Calculated properties

HSEsol run on La4RhPd (P4/mcc) finished: calculated electronic band gap = 0.00 eV
MS1 run on Ba6HfO8 (Fm-3m) finished: calculated maximum gap around the Fermi energy = 2.848 eV, calculated energy gap between occupied and unoccupied states = 2.848 eV
r2SCAN+SOC run on Zr2Cr3Si (P63/mmc), neutral Zr vacancy, 36-atom cell finished: DOS within ~0.4 eV of EF = 0.863 states/eV per atom
DFT (LDA) run on MoNi5 (F-43m), Fe_Mo center, 1 in every 4 substituted (remark: doubtful: it includes the strain energy of another functional's geometry) finished: substitution energy E_sub = 1.31 eV
optB88-vdW run on ScZrRuIr (F-43m), (110) face, t_film = 11.4 Å (remark: doubtful: it includes the strain energy of another functional's geometry) finished: surface formation energy = 2.18 J/m^2
DFT (LDA) run on NaCuS (P63/mmc), Na_Cu^{0} center, vs. pure elements, 24 atoms/cell (remark: doubtful: it includes the strain energy of another functional's geometry) finished: defect formation energy = -0.59 eV
DFT (r2SCAN) run on GaAlNAs (Pmn21), (100) face, t_film = 8.7 Å finished: calculated electronic band gap = 1.55 eV
MS0 run on SnPb2TeO4Br2 (Amm2) (remark: doubtful: it includes the strain energy of another functional's geometry) finished: formation energy referenced to the Amm2 phases of Pb3TeO4Br2 and Sn3TeO4Br2 = -26.24 meV/atom
SOGGA run on MoRhCo2 (P3m1), (11-20) face, t_film = 4.0 Å (remark: doubtful: it includes the strain energy of another functional's geometry) finished: surface formation energy = 2.88 J/m^2
SOGGA run on MgGaNO (Pca21), (100) face, t_film = 14.0 Å (remark: doubtful: it includes the strain energy of another functional's geometry) finished: surface formation energy = 1.61 J/m^2
SevenNet-l3i5 (machine-learned potential) run on GaB4P4Sb (I-4), v_P^{0} center, vs. pure elements, 30 atoms/cell finished: defect formation energy = 3.44 eV
optB88-vdW run on Al4As3Sb (P3m1), neutral Li interstitial, 64-atom cell, from the pure elements (remark: doubtful: it includes the strain energy of another functional's geometry) finished: defect formation energy = 0.64 eV
HSEsol run on KRuPb2O6 (P21/c), (010) face, t_film = 9.4 Å (remark: doubtful) finished: WF = 5.52 eV
PET-OMat-S (machine-learned potential) run on YNb2B6 (P6/mmm) finished: stiffness matrix element C44 = 224.8 GPa, Poisson's ratio νH in the Hill approximation = 0.155, polycrystalline longitudinal sound velocity = 8.957 km/s, S-wave velocity of the polycrystalline material = 5.722 km/s, elastic Debye temperature θD = 867.3 K
HISS run on Cd2OSe (I-42d), (110) face, t_film = 7.9 Å finished: calculated electronic band gap = 2.15 eV
DFT (PBEsol) run on titanium monoselenide, (11-20)-oriented film, approx. thickness 8 Å, Te instead of the outermost Se finished: mean NN distance = 2.521 Å, thickness between the outermost atoms = 7.707 Å, distance from a substituted site to the nearest host atom in the film = 2.718 Å
hybrid DFT (HSE06) run on CuAu-ordered copper indium sulfide, Hg_In center, 1 in every 8 substituted (remark: doubtful: it includes the strain energy of another functional's geometry) finished: substitution energy E_sub = 2.04 eV
r2SCAN+D3(BJ)-ATM run on MgCd5Te6 (Cm), (010) surface, 20.6 Å film finished: calculated electronic band gap = 1.77 eV
hybrid DFT (HSE06) run on ordered In0.125Ga0.5Al0.375N (Cm), v_Al^{0} center (site 2 of 3), 32-atom supercell finished: calculated maximum gap around the Fermi energy = 0.912 eV, calculated energy gap between occupied and unoccupied states = 0.912 eV, net spin magnetization integrated over the cell = 3 μ_B, highest spin moment of any atom = 0.676 μ_B
HLE17 run on MgLaAgIn (F-43m), Sn_In center, 1 in every 8 substituted finished: DOS within ~0.4 eV of EF = 1.024 states/eV per atom
PET-OMAD-S (machine-learned potential) run on NbPdSi (Pnma), (110) face, t_film = 4.9 Å finished: surface formation energy = 2.32 J/m^2
DFT (r2SCAN) run on Ti2GaC MAX phase (P63/mmc), Pb substituting for Ti, 1 in 16 finished: substitution energy E_sub = 5.03 eV
hybrid DFT (HSE06) run on KO2Cl (Cmcm), Br substituting for Cl, 1 in 8 finished: unit-cell edge length a = 6.188 Å, lattice constant b = 6.527 Å, cell parameter along the c axis = 7.491 Å, average distance from the impurity site to the 2 nearest atoms = 1.715 Å, change in cell volume per atom = 0.553 %
BLYP run on 5H-CaAlSi (P-6m2), Cd_Ca center (site 3 of 3), 1 in every 15 substituted (remark: doubtful: it includes the strain energy of another functional's geometry) finished: substitution energy E_sub = 2.04 eV